Computed values

[r²SCAN+rVV10 shifted to the HSE06 gap] triclinic C7H12Cl3NO4 in P-1, No. 2: direct optical absorption onset E_onset at 1 μm⁻¹ = 6.12 eV, calculated blueshift of the absorption onset from the bandgap = 0.12 eV, direct optical absorption onset E_onset at 10 μm⁻¹ = 6.84 eV, α at 589 nm (direct transitions only) = 0.00 per μm, limiting efficiency of a 0.5-micrometre-thick solar cell based on the direct absorption spectrum = 0.0 %
[r²SCAN+rVV10 shifted to the HSE06 gap] C10H18N4O3 in Cmcm: direct optical absorption onset E_onset at 1 μm⁻¹ = 3.88 eV, calculated blueshift of the absorption onset from the bandgap = 0.02 eV, direct optical absorption onset E_onset at 10 μm⁻¹ = 4.31 eV, α at 589 nm (direct transitions only) = 0.00 per μm, limiting efficiency of a 0.5-micrometre-thick solar cell based on the direct absorption spectrum = 0.1 %
[r²SCAN+rVV10 shifted to the HSE06 gap] triclinic C12H13CuN3O8 in P-1, No. 2: direct optical absorption onset E_onset at 1 μm⁻¹ = 4.10 eV, calculated blueshift of the absorption onset from the bandgap = 0.45 eV, direct optical absorption onset E_onset at 10 μm⁻¹ = 4.60 eV, α at 589 nm (direct transitions only) = 0.00 per μm, limiting efficiency of a 0.5-micrometre-thick solar cell based on the direct absorption spectrum = 0.1 %
[r²SCAN shifted to the HSE06 gap] tetragonal barium magnesium fluoride BaMg2F6 in P4/mmm, No. 123: direct optical absorption onset E_onset at 1 μm⁻¹ = 9.57 eV, calculated blueshift of the absorption onset from the bandgap = 0.18 eV, direct optical absorption onset E_onset at 10 μm⁻¹ = 10.13 eV, α at 589 nm (direct transitions only) = 0.00 per μm, limiting efficiency of a 0.5-micrometre-thick solar cell based on the direct absorption spectrum = 0.0 %
[r²SCAN+U+rVV10 shifted to the HSE06 gap] monoclinic FeTl2Cl2F2 in C2/m, No. 12: direct optical absorption onset E_onset at 1 μm⁻¹ = 4.20 eV, calculated blueshift of the absorption onset from the bandgap = 0.81 eV, direct optical absorption onset E_onset at 10 μm⁻¹ = 4.62 eV, α at 589 nm (direct transitions only) = 0.00 per μm, limiting efficiency of a 0.5-micrometre-thick solar cell based on the direct absorption spectrum = 0.2 %
[r²SCAN+U shifted to the HSE06 gap] triclinic bismuth manganese niobium oxide BiMnNbO5 in P-1, No. 2: direct optical absorption onset E_onset at 1 μm⁻¹ = 3.78 eV, calculated blueshift of the absorption onset from the bandgap = 0.05 eV, direct optical absorption onset E_onset at 10 μm⁻¹ = 4.27 eV, α at 589 nm (direct transitions only) = 0.00 per μm, limiting efficiency of a 0.5-micrometre-thick solar cell based on the direct absorption spectrum = 0.3 %
[r²SCAN shifted to the HSE06 gap] hexagonal CsCaCO3F in P-62m, No. 189: direct optical absorption onset E_onset at 1 μm⁻¹ = 7.59 eV, calculated blueshift of the absorption onset from the bandgap = 1.21 eV, direct optical absorption onset E_onset at 10 μm⁻¹ = 8.24 eV, α at 589 nm (direct transitions only) = 0.00 per μm, limiting efficiency of a 0.5-micrometre-thick solar cell based on the direct absorption spectrum = 0.0 %
[r²SCAN shifted to the HSE06 gap] monoclinic Na2CrO4·4H2O in P21/c, No. 14: direct optical absorption onset E_onset at 1 μm⁻¹ = 4.75 eV, calculated blueshift of the absorption onset from the bandgap = 0.02 eV, direct optical absorption onset E_onset at 10 μm⁻¹ = 4.76 eV, α at 589 nm (direct transitions only) = 0.00 per μm, limiting efficiency of a 0.5-micrometre-thick solar cell based on the direct absorption spectrum = 0.0 %
[r²SCAN shifted to the HSE06 gap] orthorhombic MnN2H4SO4 in Pccn, No. 56: direct optical absorption onset E_onset at 1 μm⁻¹ = 5.38 eV, calculated blueshift of the absorption onset from the bandgap = 0.12 eV, direct optical absorption onset E_onset at 10 μm⁻¹ = 5.49 eV, α at 589 nm (direct transitions only) = 0.00 per μm, limiting efficiency of a 0.5-micrometre-thick solar cell based on the direct absorption spectrum = 0.0 %
[r²SCAN shifted to the HSE06 gap] SrTiGeO5 in P21/c: direct optical absorption onset E_onset at 1 μm⁻¹ = 4.79 eV, calculated blueshift of the absorption onset from the bandgap = 0.20 eV, direct optical absorption onset E_onset at 10 μm⁻¹ = 5.02 eV, α at 589 nm (direct transitions only) = 0.00 per μm, limiting efficiency of a 0.5-micrometre-thick solar cell based on the direct absorption spectrum = 0.0 %
[r²SCAN shifted to the HSE06 gap] tetragonal calcium magnesium zinc oxide CaMg14ZnO16 in P4/mmm, No. 123: direct optical absorption onset E_onset at 1 μm⁻¹ = 6.08 eV, calculated blueshift of the absorption onset from the bandgap = 0.50 eV, direct optical absorption onset E_onset at 10 μm⁻¹ = 6.61 eV, α at 589 nm (direct transitions only) = 0.00 per μm, limiting efficiency of a 0.5-micrometre-thick solar cell based on the direct absorption spectrum = 0.0 %
[r²SCAN+rVV10 shifted to the HSE06 gap] C21H30AuF6Sb in R3: direct optical absorption onset E_onset at 1 μm⁻¹ = 4.84 eV, calculated blueshift of the absorption onset from the bandgap = 0.15 eV, direct optical absorption onset E_onset at 10 μm⁻¹ = 6.06 eV, α at 589 nm (direct transitions only) = 0.00 per μm, limiting efficiency of a 0.5-micrometre-thick solar cell based on the direct absorption spectrum = 0.0 %
[r²SCAN shifted to the HSE06 gap] Ba2AlNbO6 in R-3m: direct optical absorption onset E_onset at 1 μm⁻¹ = 4.70 eV, calculated blueshift of the absorption onset from the bandgap = 0.48 eV, direct optical absorption onset E_onset at 10 μm⁻¹ = 5.13 eV, α at 589 nm (direct transitions only) = 0.00 per μm, limiting efficiency of a 0.5-micrometre-thick solar cell based on the direct absorption spectrum = 0.0 %
[r²SCAN+U shifted to the HSE06 gap] rhombohedral SrCoSe2O8 in R-3, No. 148: direct optical absorption onset E_onset at 1 μm⁻¹ = 4.88 eV, calculated blueshift of the absorption onset from the bandgap = 0.67 eV, direct optical absorption onset E_onset at 10 μm⁻¹ = 5.78 eV, α at 589 nm (direct transitions only) = 0.00 per μm, limiting efficiency of a 0.5-micrometre-thick solar cell based on the direct absorption spectrum = 0.0 %
[r²SCAN+rVV10 shifted to the HSE06 gap] rhombohedral NbCs3TeS3 in R3m, No. 160: direct optical absorption onset E_onset at 1 μm⁻¹ = 3.09 eV, calculated blueshift of the absorption onset from the bandgap = 0.02 eV, direct optical absorption onset E_onset at 10 μm⁻¹ = 3.20 eV, α at 589 nm (direct transitions only) = 0.00 per μm, limiting efficiency of a 0.5-micrometre-thick solar cell based on the direct absorption spectrum = 3.5 %
[r²SCAN+rVV10 shifted to the HSE06 gap] tetragonal magnesium beryllium telluride MgBeTe2 in I-42d, No. 122: direct optical absorption onset E_onset at 1 μm⁻¹ = 3.89 eV, calculated blueshift of the absorption onset from the bandgap = 1.04 eV, direct optical absorption onset E_onset at 10 μm⁻¹ = 4.24 eV, α at 589 nm (direct transitions only) = 0.00 per μm, limiting efficiency of a 0.5-micrometre-thick solar cell based on the direct absorption spectrum = 0.1 %
[r²SCAN shifted to the HSE06 gap+SOC] LiAcOTe in P4/nmm: direct optical absorption onset E_onset at 1 μm⁻¹ = 3.59 eV, calculated blueshift of the absorption onset from the bandgap = 0.78 eV, direct optical absorption onset E_onset at 10 μm⁻¹ = 4.05 eV, α at 589 nm (direct transitions only) = 0.00 per μm, limiting efficiency of a 0.5-micrometre-thick solar cell based on the direct absorption spectrum = 0.9 %
[r²SCAN shifted to the HSE06 gap] monoclinic potassium promethium terbium oxide K2PmTbO4 in P2/m, No. 10 (remark: 4f levels left out): direct optical absorption onset E_onset at 1 μm⁻¹ = 5.41 eV, calculated blueshift of the absorption onset from the bandgap = 0.13 eV, direct optical absorption onset E_onset at 10 μm⁻¹ = 5.64 eV, α at 589 nm (direct transitions only) = 0.00 per μm, limiting efficiency of a 0.5-micrometre-thick solar cell based on the direct absorption spectrum = 0.0 %
[r²SCAN shifted to the HSE06 gap] monoclinic Li2NaBO3 in P21/c, No. 14: direct optical absorption onset E_onset at 1 μm⁻¹ = 6.73 eV, calculated blueshift of the absorption onset from the bandgap = 0.83 eV, direct optical absorption onset E_onset at 10 μm⁻¹ = 7.79 eV, α at 589 nm (direct transitions only) = 0.00 per μm, limiting efficiency of a 0.5-micrometre-thick solar cell based on the direct absorption spectrum = 0.0 %
[r²SCAN shifted to the HSE06 gap] tetragonal tantalum vanadium oxide Ta9VO25 in I-4, No. 82: direct optical absorption onset E_onset at 1 μm⁻¹ = 4.51 eV, calculated blueshift of the absorption onset from the bandgap = 0.44 eV, direct optical absorption onset E_onset at 10 μm⁻¹ = 4.80 eV, α at 589 nm (direct transitions only) = 0.00 per μm, limiting efficiency of a 0.5-micrometre-thick solar cell based on the direct absorption spectrum = 0.0 %
[r²SCAN shifted to the HSE06 gap] monoclinic barium indium oxide BaIn2O4 in P21/m, No. 11: direct optical absorption onset E_onset at 1 μm⁻¹ = 4.31 eV, calculated blueshift of the absorption onset from the bandgap = 0.61 eV, direct optical absorption onset E_onset at 10 μm⁻¹ = 4.69 eV, α at 589 nm (direct transitions only) = 0.00 per μm, limiting efficiency of a 0.5-micrometre-thick solar cell based on the direct absorption spectrum = 0.0 %
[r²SCAN shifted to the HSE06 gap] SrCa2FeH8 in P-3m1: direct optical absorption onset E_onset at 1 μm⁻¹ = 4.33 eV, calculated blueshift of the absorption onset from the bandgap = 0.94 eV, direct optical absorption onset E_onset at 10 μm⁻¹ = 5.45 eV, α at 589 nm (direct transitions only) = 0.00 per μm, limiting efficiency of a 0.5-micrometre-thick solar cell based on the direct absorption spectrum = 0.0 %
[r²SCAN shifted to the HSE06 gap] K4Mo3O7(O2)4·2H2O in P-1: direct optical absorption onset E_onset at 1 μm⁻¹ = 4.09 eV, calculated blueshift of the absorption onset from the bandgap = 0.05 eV, direct optical absorption onset E_onset at 10 μm⁻¹ = 4.25 eV, α at 589 nm (direct transitions only) = 0.00 per μm, limiting efficiency of a 0.5-micrometre-thick solar cell based on the direct absorption spectrum = 0.0 %
[r²SCAN+U shifted to the HSE06 gap] Mn2Nb2O7 in C2/m: direct optical absorption onset E_onset at 1 μm⁻¹ = 3.71 eV, calculated blueshift of the absorption onset from the bandgap = 0.15 eV, direct optical absorption onset E_onset at 10 μm⁻¹ = 3.75 eV, α at 589 nm (direct transitions only) = 0.00 per μm, limiting efficiency of a 0.5-micrometre-thick solar cell based on the direct absorption spectrum = 0.5 %
[r²SCAN+U shifted to the HSE06 gap] Na4NiSeO6 in C2: direct optical absorption onset E_onset at 1 μm⁻¹ = 4.10 eV, calculated blueshift of the absorption onset from the bandgap = 0.77 eV, direct optical absorption onset E_onset at 10 μm⁻¹ = 4.84 eV, α at 589 nm (direct transitions only) = 0.00 per μm, limiting efficiency of a 0.5-micrometre-thick solar cell based on the direct absorption spectrum = 0.3 %
[r²SCAN+rVV10 shifted to the HSE06 gap] monoclinic C2H6Cl4STe in P21/c, No. 14: direct optical absorption onset E_onset at 1 μm⁻¹ = 3.34 eV, calculated blueshift of the absorption onset from the bandgap = 0.11 eV, direct optical absorption onset E_onset at 10 μm⁻¹ = 3.55 eV, α at 589 nm (direct transitions only) = 0.00 per μm, limiting efficiency of a 0.5-micrometre-thick solar cell based on the direct absorption spectrum = 2.0 %
[r²SCAN shifted to the HSE06 gap] CaO2 in C2/c: direct optical absorption onset E_onset at 1 μm⁻¹ = 5.86 eV, calculated blueshift of the absorption onset from the bandgap = 0.69 eV, direct optical absorption onset E_onset at 10 μm⁻¹ = 6.03 eV, α at 589 nm (direct transitions only) = 0.00 per μm, limiting efficiency of a 0.5-micrometre-thick solar cell based on the direct absorption spectrum = 0.0 %
[r²SCAN shifted to the HSE06 gap] Rb3Eu(PO4)2 in P-3m1: direct optical absorption onset E_onset at 1 μm⁻¹ = 2.89 eV, calculated blueshift of the absorption onset from the bandgap = 0.00 eV, direct optical absorption onset E_onset at 10 μm⁻¹ = 2.90 eV, α at 589 nm (direct transitions only) = 0.00 per μm, limiting efficiency of a 0.5-micrometre-thick solar cell based on the direct absorption spectrum = 5.8 %
[r²SCAN shifted to the HSE06 gap] beta-UO6S in P21/c, No. 14: direct optical absorption onset E_onset at 1 μm⁻¹ = 4.21 eV, calculated blueshift of the absorption onset from the bandgap = 0.04 eV, direct optical absorption onset E_onset at 10 μm⁻¹ = 4.35 eV, α at 589 nm (direct transitions only) = 0.00 per μm, limiting efficiency of a 0.5-micrometre-thick solar cell based on the direct absorption spectrum = 0.0 %
[r²SCAN shifted to the HSE06 gap] hexagonal Sc2Se3O9 in P63/m, No. 176: direct optical absorption onset E_onset at 1 μm⁻¹ = 6.03 eV, calculated blueshift of the absorption onset from the bandgap = 0.32 eV, direct optical absorption onset E_onset at 10 μm⁻¹ = 6.32 eV, α at 589 nm (direct transitions only) = 0.00 per μm, limiting efficiency of a 0.5-micrometre-thick solar cell based on the direct absorption spectrum = 0.0 %
[r²SCAN shifted to the HSE06 gap+SOC] Bi3(TeO6)(BO3) in P63: direct optical absorption onset E_onset at 1 μm⁻¹ = 3.71 eV, calculated blueshift of the absorption onset from the bandgap = 0.13 eV, direct optical absorption onset E_onset at 10 μm⁻¹ = 4.01 eV, α at 589 nm (direct transitions only) = 0.00 per μm, limiting efficiency of a 0.5-micrometre-thick solar cell based on the direct absorption spectrum = 0.5 %
[r²SCAN+rVV10 shifted to the HSE06 gap] monoclinic SnGe2F8 in C2/m, No. 12: direct optical absorption onset E_onset at 1 μm⁻¹ = 4.79 eV, calculated blueshift of the absorption onset from the bandgap = 0.11 eV, direct optical absorption onset E_onset at 10 μm⁻¹ = 5.31 eV, α at 589 nm (direct transitions only) = 0.00 per μm, limiting efficiency of a 0.5-micrometre-thick solar cell based on the direct absorption spectrum = 0.0 %